Calculated properties

crystal	symmetry	case	method	remark	result
Zr2RuPt3Si4	P-4m2, tetragonal	neutral Vac_Pt (5-fold site), 30-atom simulation cell, with respect to the elemental phases	HSE06 hybrid DFT	doubtful: it includes the strain energy of another functional's geometry	formation energy 3.7 eV
MnPt6Ni5	P2/m, monoclinic	(001) slab, 19.4 Å thick film	r2SCAN meta-GGA	-	net magnetic moment 0.9 μB per atom
La6P5S	C2/m	(010) surface, 6.3 Å film	HSE06 hybrid DFT	-	theoretical band gap 0.0 eV
Al3GaSb3As	R3m, rhombohedral	Sn_Ga, 1/4 substitution	r2SCAN meta-GGA	-	lattice constant a 8.582 Å; lattice constant c 10.62 Å; mean distance from the doped site to its 4 nearest neighbours 2.819 Å; change in volume per atom 2.012 %
Ni3Fe4Cu	Cmmm	-	DFT (PBEsol)	-	mean distance from Fe to its 12 nearest neighbours 2.489 Å
Mg3Ir2PtIn3	P-62m	-	HISS	-	density of states within about 0.4 eV of the Fermi level 0.321 states/eV per atom
Ta3W4Cr	P4/mmm, tetragonal	-	r2SCAN meta-GGA	-	volume 16 Å³ per atom
MgIn2	Cm, monoclinic	(010) slab, 8.4 Å thick film	HSE06 hybrid DFT	-	work function 3.5 eV